First-principles data

hexagonal Nb7Ru6B8 in P6/m, relaxed using the r2SCAN functional | LAK + Boltzmann transport with a constant mean free path (remark: the same calculation in r2SCAN missed its lab check; so anisotropic that a polycrystal's value can lie far from the mean) | n_H(295 K) from the magnitude of the mean Hall coefficient: 2.62 ×10²² cm⁻³ | Hall mobility at 295 K divided by the mean free path in nm: 1.00 cm²/Vs
post-perovskite NaIrO3, DFT-r2SCAN optimised structure, a_0 < c_0 < b_0 | HSE06 + Boltzmann transport with a constant mean free path (remark: the same calculation in r2SCAN missed its lab check; so anisotropic that a polycrystal's value can lie far from the mean; numerically unsure, as it hardly conducts in one direction) | n_H(295 K) from the magnitude of the mean Hall coefficient: 1.64 ×10²² cm⁻³